First-principles data

Compound & Symmetry & Case & Method & Remark & Result \\
\hline
Au5In6Sb4 & P1 & neutral Au vacancy (site 5 of 5), 30-atom cell & DFT-HSE06 & - & DOS near E$_F$ (about ±0.4 eV) 0.342 states/eV per atom \\
CaIr$_2$Sn$_2$ & P4/nmm, No. 129 & neutral Sn$_\text{Ir}$ center (5-fold site), 30 atoms/cell & DFT-PBEsol & - & DOS near E$_F$ (about ±0.4 eV) 0.402 states/eV per atom \\
CoAlSi & P2$_1$/m, No. 11 & Cu$_\text{Co}$ center, on 1 of 12 sublattice sites & DFT-PBEsol & - & DOS near E$_F$ (about ±0.4 eV) 0.456 states/eV per atom \\
Co$_4$B$_3$ & C2/c, No. 15 & neutral V$_\text{B}$ center (10-fold site), 42 atoms/cell & DFT-HSE06 & doubtful: the cells may be in different spin or electronic states, so their differences needn't come from the stated change & DOS near E$_F$ (about ±0.4 eV) 0.148 states/eV per atom; spin polarization P close to the Fermi level 41.95 %; M$_{tot}$ per cell 33 μB; largest single-site spin moment (m$_{max}$) 1.812 μB \\
Ti$_8$GaC$_4$ & C2/m, No. 12 & Sc$_\text{Ti}$ center (site 2 of 2), on 1 of 16 sublattice sites & HSEsol+SOC & - & DOS near E$_F$ (about ±0.4 eV) 0.402 states/eV per atom \\
CrRh$_2$Sn & P4/mmm, No. 123 & - & DFT-r2SCAN & - & DOS near E$_F$ (about ±0.4 eV) 0.570 states/eV per atom; spin polarization P close to the Fermi level 57.24 %; largest single-site spin moment (m$_{max}$) 3.516 μB \\
MnCo$_2$CSn & P4/mmm, No. 123 & Ni$_\text{Co}$ center, on 1 of 12 sublattice sites & DFT-PBEsol & doubtful & DOS near E$_F$ (about ±0.4 eV) 0.800 states/eV per atom; spin polarization P close to the Fermi level -13.24 %; M$_{tot}$ per cell 3.309 μB; largest single-site spin moment (m$_{max}$) 0.627 μB \\
NbTe$_5$ & Cmcm, No. 63 & - & r2SCAN+D3(BJ) & - & DOS near E$_F$ (about ±0.4 eV) 0.433 states/eV per atom \\